DFT results

| Compound | Symmetry | Method | Remark | Result |
|---|---|---|---|---|
| Li₃NbS₃Se | R3m, no. 160 | PET-OMat-S (machine-learned potential) | - | bulk modulus 11 GPa |
| BaGa₂P₂O₇ | R32, no. 155 | LAK | doubtful: it includes the strain energy of another functional's geometry | formation energy from the elements -2.23 eV/atom |